monoclinic hafnium dioxide, complex of a Nb-on-Hf substitution and the H interstitial (Nb(Hf)–Hᵢ), charge -1, spin 1/2, about C1 symmetry, nucleus: O with 3 Hf at 2.08 to 2.22 Å, 1 H at 2.14 Å and 1 Nb at 2.18 Å, 2.18 Å from the atom with the most spin
functional: r²SCAN on HSE06 geometries
quadrupole coupling eQVzz/h of ¹⁷O: -1.35 MHz
net spin on the atom (in its Voronoi cell): 0.026 electrons

baddeleyite (zirconium oxide), complex of a Cl-on-O substitution and a Sr-on-Zr substitution (Cl(O)–Sr(Zr)), charge -2, spin 1/2, on the O site with 3 Zr at a mean 2.09 Å, about C1 symmetry, nucleus: O with 4 Zr at 2.11 to 2.40 Å, 2.14 Å from the atom with the most spin
functional: r²SCAN on HSE06 geometries
quadrupole coupling eQVzz/h of ¹⁷O: 0.61 MHz
net spin on the atom (in its Voronoi cell): 0.063 electrons